Calculated properties

Formula & Symmetry & System & Theory & Result \\
\hline
Cu5Si & Cm & Zn substituting for Si, 1 in 6 & r²SCAN & lattice parameter a 9.302 Å; cell length b 2.614 Å; unit-cell parameter c 5.967 Å; avg. dopant–NN distance (12 neighbors) 2.547 Å; relative change in mean atomic volume 0.158 % \\
NbMoNi2Al4 intermetallic & P-4m2 & neutral Al_Ni, 32-atom supercell, referenced to the pure elements & r2SCAN+rVV10 & formation energy -0.86 eV \\